Calculated properties

## SiO<sub>2</sub>(101) (α-cristobalite, 4.9 single silanols/nm²), band of the O-H stretch of weakly hydrogen-bonded OH bonded to Hf and Si (one mode per cell) at the reacting site after the step Si-O-H* + HfCl4 → Si-O-HfCl3* + HCl (earlier: SiCl4 binds at O-H and loses Cl as HCl, then H2O replaces the grafted group's Cl with OH, releasing HCl (three times)), 1.6 nm² cell
PBEsol results
remark: such values missed their lab check in r2SCAN+rVV10; the product may have lower forms
vibrational frequency in the harmonic approximation: 3437 cm⁻¹